Simulation summary

We ran PET-OMAD-S (machine-learned potential) on TlRhS2 (#160) and found that its C44 is 18.51 GPa, its ν_VRH is 0.342, its v_L (polycrystal) is 3.574 km s⁻¹, its shear sound speed (polycrystalline) is 1.754 km s⁻¹ and its Debye temperature from elastic wave velocities is 217.2 K.

We ran N12 on Sr2AuP (R3m) and found that its mean atomic volume is 30.9 Å³/atom.